Computed values

C9H10N4O3 (space group P-1) by r²SCAN+rVV10 => shear modulus μ 5.6 GPa, Young's modulus (Y) 14.6 GPa, negative ratio of transverse to axial strain 0.31, mass per unit volume 1.50 g/cm³, incompressibility K 12.3 GPa, universal anisotropy factor AU 3.5
ramsdellite MnO2 (space group Pnma) by r²SCAN+U => shear modulus μ 83.5 GPa, Young's modulus (Y) 211 GPa, negative ratio of transverse to axial strain 0.26, mass per unit volume 4.83 g/cm³, incompressibility K 127 GPa, universal anisotropy factor AU 2.5; vs measured: density 4.83 g/cm³ (ramsdellite, measured specific gravity); MnO2 (pyrolusite, P42/mnm): bulk modulus 260 GPa (isothermal)
Pt2SrGeSi (space group P4/nmm) by r2SCAN meta-GGA => shear modulus μ 31.5 GPa, Young's modulus (Y) 86.3 GPa, negative ratio of transverse to axial strain 0.37, mass per unit volume 10.1 g/cm³, incompressibility K 112 GPa, universal anisotropy factor AU 5.0
CeBaO3 (space group Imma) by r2SCAN meta-GGA => shear modulus μ 48.7 GPa, Young's modulus (Y) 129 GPa, negative ratio of transverse to axial strain 0.32, mass per unit volume 6.30 g/cm³, incompressibility K 118 GPa, universal anisotropy factor AU 0.16; vs measured: CeBaO3 (tetragonal): density 6.363 g/cm³
Pu3SrRb4O12 (space group Im-3m) by r2SCAN meta-GGA => shear modulus μ 53.4 GPa, Young's modulus (Y) 135 GPa, negative ratio of transverse to axial strain 0.27, mass per unit volume 6.86 g/cm³, incompressibility K 96.9 GPa, universal anisotropy factor AU 0.51
Ga4Ni4Eu3 (space group I-43m) by r2SCAN meta-GGA => shear modulus μ 37.8 GPa, Young's modulus (Y) 98.8 GPa, negative ratio of transverse to axial strain 0.31, mass per unit volume 7.91 g/cm³, incompressibility K 85.5 GPa, universal anisotropy factor AU 0.01
TiZrMg2N4 (space group P2/m) by r2SCAN meta-GGA => shear modulus μ 150 GPa, Young's modulus (Y) 360 GPa, negative ratio of transverse to axial strain 0.20, mass per unit volume 4.75 g/cm³, incompressibility K 200 GPa, universal anisotropy factor AU 0.43
AlZnSr4 (space group P4/mmm) by r2SCAN meta-GGA => shear modulus μ 13.5 GPa, Young's modulus (Y) 33.0 GPa, negative ratio of transverse to axial strain 0.22, mass per unit volume 3.21 g/cm³, incompressibility K 19.3 GPa, universal anisotropy factor AU 0.24